r2SCAN meta-GGA predicts that monoclinic Cu₄ZnAl [C2/m] (remark: doubtful: it relaxed to a cell whose proportions differ from the given one's by over 8%) has a volume of 12.2 Å³/atom.
r2SCAN+rVV10 gives rhombohedral KCaI₃ [R3̄] a volume of 43.8 Å³/atom.